| Formula | System | Method | Remark | Contribution of the assigned motion to the band [%] |
|---|---|---|---|---|
| (101) surface of α-cristobalite SiO$_2$ with 4.9 Q³ silanols/nm² | band of the torsion of OH2 bonded to La (mixed with the rock of OH2 bonded to La; one mode per cell) at the reacting site after the step La-O-H* + Hf(NMe2)4 → La-O-Hf(NMe2)3* + HNMe2 (earlier: LaCp3 binds at O-H and loses Cp as CpH, then H2O replaces the grafted group's Cp with OH, releasing CpH (twice)), 1.6 nm² cell | r2SCAN+rVV10 | other bonds also changed, which the equation doesn't show; the product may have lower forms | 45 |
| amorphous InGaZnO4 with 6.9 OH per nm² | band of the rock of SiH2 bonded to two O (mixed with the skeletal bend at SiH2 bonded to two O; one mode per cell) at the reacting site after the step O-SiH3* + H2O → O-SiH2(OH)* + H2 (earlier: SiH3(NiPr2) binds at O-H and loses NiPr2 as HNiPr2), 1.2 nm² cell | r2SCAN+rVV10 | one small patch, and a learned potential made the glass; the product may have lower forms | 55 |
| HfO$_2$(001) (monoclinic, hydroxylated, 7.6 bridging OH/nm²) | band of the Hf-O stretch of OH bonded to three Hf (the lower in wavenumber of 2 such; one mode per cell) at the reacting site before the step O-H* + O-HfCl3* → (O)2HfCl2* + HCl (earlier: HfCl4 binds at O-H and loses Cl as HCl; one surface proton had also moved), 1.1 nm² cell | r2SCAN+rVV10 | less sure, as it couples to atoms that were held | 69 |
| β-phase Si$_3$N$_4$ (0001) surface with areal densities of 6.0 NH$_2$/nm² and 6.0 NH/nm² | band of the bend of NH bonded to two Si (mixed with the antisymmetric Si-N stretch of NH bonded to two Si; the 2nd highest in wavenumber of 3 such; one mode per cell) at the reacting site after the step N-H* + B2H6 → N-B2H5* + H2, 1.5 nm² cell | r2SCAN+rVV10 | the product may have lower forms | 75 |